We ran rev-vdW-DF2//r2SCAN+rVV10 on (cyclopentadienyl)indium adsorbed on a full inhibitor layer of (dimethylamino)trimethylsilane (bound by SiMe3(NMe2) + H* → SiC3H9* + C2H7N; 2.8 per nm²) on amorphous SiO2 with 4.1 OH per nm² (1.45 nm² cell) (remark: not checked against measurements; one patch of a glass that a learned potential made; the slab has a lower form) and found that its adsorption energy for molecular (undissociated) adsorption, negative if favorable is -0.38 eV.